DFT results

Task: estimate the r²SCAN result for CsYSc$_{4}$Zr$_{2}$N$_{8}$ (R$\bar{3}$m).
Answer: formation energy -1.84 eV per atom

Q: What does r²SCAN give for ScZrMo$_{4}$ (F$\bar{4}$3m)?
A: The formation energy is -0.06 eV per atom.

Q: What does r2SCAN+rVV10 give for Ca$_{4}$Al$_{2}$Sb$_{2}$Te$_{3}$ (P6$_{3}$/mmc)?
A: The formation energy is -1.28 eV per atom.

Task: estimate the r2SCAN+rVV10 result for Sc$_{5}$Te$_{8}$ (C2/m).
Answer: formation energy -1.36 eV per atom

Task: estimate the r2SCAN+D4 result for TiCl$_{2}$ (P6$_{3}$/mmc).
Answer: formation energy -1.85 eV per atom
In experiments on TiCl2 (P-3m1), the formation enthalpy is -513.8 kJ/mol (298 K).

Q: What does r²SCAN give for Na$_{2}$Zn$_{3}$Sn$_{2}$S$_{8}$ (Pc)?
A: The formation energy is -0.85 eV per atom.

Q: What does r²SCAN give for NaLi2NbSi4O12 (P2/c)?
A: The formation energy is -2.82 eV per atom.

Q: What does r2SCAN+rVV10 give for Mg$_{5}$TeSe$_{3}$S (R3m)?
A: The formation energy is -1.39 eV per atom.

Task: estimate the r2SCAN+rVV10 result for SrScC$_{3}$ (C2/m).
Answer: formation energy -0.18 eV per atom

Task: estimate the HSEsol result for Hg$_{4}$BeSe$_{5}$ (I$\bar{4}$).
Answer: formation energy -0.43 eV per atom

Q: What does r²SCAN give for Tl$_{3}$Ru$_{4}$O$_{14}$ (C2)?
A: The formation energy is -0.98 eV per atom.

Q: What does HSEsol give for Ca$_{6}$N$_{2}$Te$_{3}$ (R$\bar{3}$c)?
A: The formation energy is -1.48 eV per atom.

Task: estimate the r2SCAN+rVV10 result for CdTe (P4$_{2}$/mnm).
Answer: formation energy -0.46 eV per atom
As measured, CdTe (zincblende, F-43m) has a formation enthalpy of -100 kJ/mol, or -0.518 eV/atom.

Task: estimate the r2SCAN+D4 result for 3R-NbS$_{2}$.
Answer: formation energy -1.23 eV per atom
In the lab, NbS2 (phase not stated) shows a formation enthalpy of -356 kJ/mol (298.15 K).

Q: What does r²SCAN give for MnAuBi$_{4}$ (P2$_{1}$/c)?
A: The formation energy is 0.05 eV per atom.

Q: What does HSE06 give for Zr$_{2}$GeAsS$_{4}$ (P$\bar{3}$m1) (no spin)?
A: The formation energy is -1.32 eV per atom.